Simulation summary

r2SCAN predicts that the (0001) surface of Rh3Cu (space group R-3m) has a surface energy of 1.95 J/m².
r2SCAN+rVV10 gives Y₅TeSe₄ (space group C2/m) (wavelength: 633, thickness: 10) a least plasma energy over polarisations of 3.80 eV, a ratio of the second-greatest to the greatest of the three principal plasma energies of 0.99, a reflectance at 633 nm of 66 %, a plasmonic quality −ε1/ε2 at 633 nm of 1.50, a lightness L* of 75 and a redness a* of 4.
DD-r2SCANH with spin-orbit coupling gives rocksalt barium oxide (space group Fm3̄m) a computed band gap of 4.29 eV. Measurements on it find a band gap of 3.98 eV (NaCl structure, 2 K, direct, at X).
G0W0@r2SCAN (with r2SCAN's spin-orbit coupling added) gives In₃Sb₅O₁₂ (space group I4̄3m) a computed least direct gap by G0W0 with spin-orbit coupling of 4.01 eV and a computed excess of the least direct gap over the band gap by G0W0 with spin-orbit coupling of 0.00 eV.
r2SCAN predicts that CuAlSeS (space group I2₁2₁2₁) has a bulk modulus of 80 GPa.
full matrix elements in PBEsol, on HSE06's bands predicts that BaHgO2 (space group R-3m) has an electron mobility from full matrix elements of 15 cm²/(V s).
HSE06 predicts that Sb₃AsTe₆ (space group P2₁/m) has a computed band gap of 0.36 eV.
r2SCAN gives the (111̄) facet of Bi₂MgMnO₆ (space group P2₁/c) a surface energy of 0.92 J/m².
HSE06 gives Ba₃Sc₄O₉ (space group R3̄) a computed least direct gap of 5.38 eV, a computed band gap with spin-orbit coupling of 5.19 eV, a density of 5.33 g/cm³ and an energy above competing phases of -11 meV/atom.
Boltzmann equation in r2SCAN gives ZnTeO₄ (space group Pbcn) a share of the lattice thermal conductivity that is tunnelling between modes at 300 K by the Boltzmann equation in r2SCAN of 8.30 %, a ratio of the best direction's lattice thermal conductivity to the worst's at 300 K by the Boltzmann equation in r2SCAN of 1.55, a lattice thermal conductivity in r2SCAN at 300 K in the worst direction of 3.31 W/(m K), a mean width of the phonons, as a share of their frequency, at 300 K by the Boltzmann equation in r2SCAN of 2.44 % and a mean lattice thermal conductivity at 300 K by the Boltzmann equation in r2SCAN of 4.22 W/(m K).
HSE06, with r2SCAN's spin-orbit correction gives Tl₂CeCu₂S₄ (space group C2/m) (wavelength: 850, thickness: 1500, diameter: 30, bias: 3, gap: HSE06, bands: hse06) a computed band gap in the photodiode of 1.30 eV.
the Boltzmann equation for a metal (on r2SCAN's electron-phonon coupling, with PBEsol's spin-orbit correction) gives Ta₄NiGa (space group I422) (spin-orbit: if heavy) a phonon-limited resistivity at 300 K of 69.76 μΩ cm, a phonon-limited resistivity at 300 K along the best direction in r2SCAN, with any correction for spin-orbit coupling of 67.07 μΩ cm, a ratio of the highest to the lowest resistivity by direction in r2SCAN, with any correction for spin-orbit coupling of 1.06, a mean free path of electrons at 300 K in r2SCAN, with any correction for spin-orbit coupling of 2.3 nm, a Drude lifetime of the electrons at 300 K in r2SCAN, with any correction for spin-orbit coupling of 7.7 fs and a resistivity at 300 K of a square wire 8 nm wide in r2SCAN, with any correction for spin-orbit coupling of 82.9 μΩ cm.
r2SCAN+rVV10 predicts that the (11-22) surface of Ta2Be3Zn (space group P63/mmc) has a surface energy of 3.01 J/m².
r2SCAN predicts that the (100) facet of ε-Au₃In has a surface energy of 0.79 J/m².
r2SCAN predicts that AgInS2 (space group Pna21) has a density of 4.83 g/cm³, an energy above competing phases of -31 meV/atom and a cohesive energy of 3.37 eV/atom. As measured, AgInS2 (chalcopyrite, I-42d) has a density of 5 g/cm³ (low-temperature form).
isotropic Eliashberg theory in r2SCAN predicts that Heusler ScCu₂In has a superconducting temperature by isotropic Eliashberg theory of 0.0 K.